With r²SCAN, we obtain for Ni3AgCuGa3 (#25) (+1.5% biaxial strain parallel to (100)) a longest Ga bond length in the first coordination shell of 2.888 Å and an εzz (z normal to the (100) plane) of -1.480 %. With HSE, we obtain for Ga4Al3In3P4Sb6 (#8) (under 3 GPa) a longest Ga bond length in the first coordination shell of 2.592 Å and a ΔV/V0 of -4.543 %. With r²SCAN, we obtain for Sc3Pt2Ga (Immm) (+0.5% biaxial strain in the (010) plane) a longest Ga bond length in the first coordination shell of 3.571 Å and an εzz (z normal to the (010) plane) of -0.550 %. With GGA-PBEsol, we obtain for FeCo6Ga3 (#11) (+1.5% [100] uniaxial strain) a longest Ga bond length in the first coordination shell of 2.908 Å and an average lateral strain of -0.485 %. With HSE06+D3, we obtain for AlGaS2Se (#36) a longest Ga bond length in the first coordination shell of 2.369 Å. With r²SCAN, we obtain for ordered CaAl1.5Ga2.5 (#38) (+1% biaxial strain parallel to (010)) a longest Ga bond length in the first coordination shell of 2.625 Å and an εzz (z normal to the (010) plane) of -0.747 %. Calculations on Ni3Cu2Ga (#65) with r²SCAN yield a longest Ga bond length in the first coordination shell of 2.613 Å. With GGA-PBEsol, we obtain for Mn3Ir4Ga (Pmmm) (-1.6% biaxial strain in the (001) plane) (remark: doubtful) a longest Ga bond length in the first coordination shell of 2.771 Å and an εzz (z normal to the (001) plane) of 1.495 %. With r²SCAN, we obtain for Zn2In2GaGe (#1) (-1.6% biaxial strain parallel to (001)) a longest Ga bond length in the first coordination shell of 2.726 Å and an εzz (z normal to the (001) plane) of 1.154 %. With r²SCAN, we obtain for La2Cu2AlInGa4 (#25) (+0.75% biaxial strain parallel to (100)) a longest Ga bond length in the first coordination shell of 3.050 Å and an εzz (z normal to the (100) plane) of -0.430 %. With r²SCAN, we obtain for Ga2In2B2AsSb5 (#25) (under 1.5 GPa) a longest Ga bond length in the first coordination shell of 2.613 Å and a ΔV/V0 of -2.461 %. With HSE, we obtain for In2GaAlN4 (#38) (-1% [100] uniaxial strain) a longest Ga bond length in the first coordination shell of 1.977 Å and an average lateral strain of 0.270 %. Calculations on In3Ga5Sb5As3 (#25) (+1% biaxial strain parallel to (100)) with r²SCAN yield a longest Ga bond length in the first coordination shell of 2.673 Å and an εzz (z normal to the (100) plane) of -0.564 %. With r²SCAN, we obtain for Ga4AlP2As3 (#44) (+1.2% biaxial strain parallel to (010)) a longest Ga bond length in the first coordination shell of 2.463 Å and an εzz (z normal to the (010) plane) of -0.600 %. Calculations on PdGa2F8 (#12) (under 2 GPa) with r2SCAN+rVV10 yield a longest Ga bond length in the first coordination shell of 1.998 Å and a ΔV/V0 of -3.203 %. Calculations on Ga2Al4P5As (#8) (+1% biaxial strain parallel to (001)) with r²SCAN yield a longest Ga bond length in the first coordination shell of 2.436 Å and an εzz (z normal to the (001) plane) of -0.746 %. Calculations on Sr4GaSi3 (#25) (+0.5% [001] uniaxial strain) with r²SCAN yield a longest Ga bond length in the first coordination shell of 2.550 Å and an average lateral strain of -0.090 %. Calculations on Ga2O3 (#62) (+2.25% [100] uniaxial strain) with r2SCAN+D3(BJ) yield a longest Ga bond length in the first coordination shell of 1.985 Å and an average lateral strain of -0.677 %. With r²SCAN, we obtain for LaZn2GaAl (#44) a longest Ga bond length in the first coordination shell of 2.609 Å. With r²SCAN, we obtain for Mg6Pd2AlGa (Pmm2) a longest Ga bond length in the first coordination shell of 3.005 Å.